Calculated properties

With SevenNet-0 (machine-learned potential), we obtain for In2AlP3 in Cm an enthalpy of formation of -0.34 eV/atom.
Calculations on TiTaSe4 in C2/m with rev-vdW-DF2 yield an enthalpy of formation of -0.98 eV/atom.